Simulation summary

At the PBEsol+D3 level, the (100) surface of MgLaAgSi$_{2}$ in I$\bar{4}$m2 (6.4 Å thick film) (remark: doubtful) shows a DOS within ~0.2 eV of E$_{F}$ of 0.623 states/eV per atom.

According to HSE12s, the (100) surface of TaRhNiCu in I$\bar{4}$m2 (5.7 Å thick film) has a DOS within ~0.2 eV of E$_{F}$ of 0.707 states/eV per atom.

At the LDA level, K$_{2}$IrO$_{4}$ in C2/m shows a DOS within ~0.2 eV of E$_{F}$ of 0.702 states/eV per atom.

At the r2SCAN level, the (010) surface of Sc2SbBi in Pbcm (7.2 Å film) shows a DOS within ~0.2 eV of E$_{F}$ of 0.121 states/eV per atom.

According to mBEEF, the (110) surface of ZrV2Ru3 in P4/mmm (4.2 Å film) has a DOS within ~0.2 eV of E$_{F}$ of 0.898 states/eV per atom.

At the r2SCAN+D3(BJ)+SOC level, the (110) surface of LaAu$_{2}$ in Imma (9.8 Å thick film) shows a DOS within ~0.2 eV of E$_{F}$ of 0.688 states/eV per atom.

At the PBEsol level, the (110) surface of La3Ga2Ge4 in C2/m (12.0 Å film) shows a DOS within ~0.2 eV of E$_{F}$ of 0.377 states/eV per atom.

At the vdW-DF3-opt1 level, the (110) surface of Ca$_{2}$LaCu in P4mm (5.1 Å thick film) shows a DOS within ~0.2 eV of E$_{F}$ of 1.022 states/eV per atom.

At the rVV10 level, an atomically thin sheet of Ti$_{3}$Te$_{2}$ in I4/mmm (2-layer) shows a DOS within ~0.2 eV of E$_{F}$ of 0.997 states/eV per atom.

According to optB88-vdW, the (001) surface of TaNb$_{2}$Mo$_{2}$Si$_{10}$ in Fmmm (11.4 Å thick film) has a DOS within ~0.2 eV of E$_{F}$ of 0.518 states/eV per atom.

At the optPBE-vdW level, Rh$_{8}$Sn in I4/mmm shows a DOS within ~0.2 eV of E$_{F}$ of 1.606 states/eV per atom.

At the HSE06 level, a film with its surfaces parallel to the (001) planes of WCr (with a thickness of about 12 Å) shows a DOS within ~0.2 eV of E$_{F}$ of 0.665 states/eV per atom.

At the v2-sregTM level, Ru$_{2}$Pt$_{3}$ in R$\bar{3}$m shows a DOS within ~0.2 eV of E$_{F}$ of 1.051 states/eV per atom.

At the HISS level, the (110) surface of Au2Ag7Ga2 in C2/m (13.9 Å film) shows a DOS within ~0.2 eV of E$_{F}$ of 0.277 states/eV per atom.

At the HLE17 level, ErTl in Pm$\bar{3}$m shows a DOS within ~0.2 eV of E$_{F}$ of 4.018 states/eV per atom, a mean Fermi velocity ⟨v$_{F}$⟩ of 1.047 10⁵ m/s, a spin polarization near the Fermi level of -86.55 % and a largest on-site spin moment of 2.144 Bohr magnetons.

At the r2SCAN level, a film with its surfaces parallel to the (10$\bar{1}$0) planes of Nb$_{2}$IrAl$_{3}$ (with a thickness of about 9 Å, orientation given in the ordered crystal's own axes) shows a DOS within ~0.2 eV of E$_{F}$ of 0.462 states/eV per atom.

According to HISS, the (110) surface of Nb2Rh3Zn in P4/mmm (4.1 Å film) (remark: doubtful) has a DOS within ~0.2 eV of E$_{F}$ of 0.423 states/eV per atom.

According to r2SCAN+D3(BJ), a free-standing 2D crystal of Mo4ReS8Se2 in Cm, No. 8 (1 layer) (remark: doubtful: the average over energy may be far from the value at the Fermi level itself, and can even change the other way) has a DOS within ~0.2 eV of E$_{F}$ of 0.501 states/eV per atom.

According to PBEsol, Ti$_{3}$TaRu$_{2}$ in P4/mmm has a DOS within ~0.2 eV of E$_{F}$ of 0.640 states/eV per atom, a VRH shear modulus G of 94.47 GPa, an isotropic Young's modulus in the Voigt–Reuss–Hill (VRH) scheme of 245.1 GPa, a stiffness matrix element C11 of 372.5 GPa, a stiffness matrix element C12 of 124.5 GPa and a stiffness matrix element C13 of 132.4 GPa.

At the r2SCAN level, a film with its surfaces parallel to the (001) planes of Mg$_{5}$In$_{2}$Sn$_{2}$ (thickness t ≈ 12 Å (ordered-cell indices), Al substitution at the outermost In sites) (remark: doubtful) shows a DOS within ~0.2 eV of E$_{F}$ of 0.349 states/eV per atom.

At the PBEsol level, the (110) surface of MgRhCoSi in F$\bar{4}$3m (4.1 Å thick film) shows a DOS within ~0.2 eV of E$_{F}$ of 0.980 states/eV per atom.

According to LDA, the (001) surface of YAl in Cmcm (6.6 Å thick film) has a DOS within ~0.2 eV of E$_{F}$ of 0.724 states/eV per atom.

At the PBEsol level, Sr$_{2}$MgPt$_{2}$Sn$_{3}$ in Cm shows a DOS within ~0.2 eV of E$_{F}$ of 0.398 states/eV per atom, a VRH shear modulus G of 33.34 GPa, an isotropic Young's modulus in the Voigt–Reuss–Hill (VRH) scheme of 84.45 GPa, a ν$_{H}$ of 0.267, a longitudinal sound velocity v$_{l}$ (polycrystalline) of 3.567 km/s and a polycrystalline transverse sound velocity of 2.012 km/s.

At the BLYP level, the (100) surface of WCrB in Immm (9.1 Å thick film) shows a DOS within ~0.2 eV of E$_{F}$ of 0.675 states/eV per atom.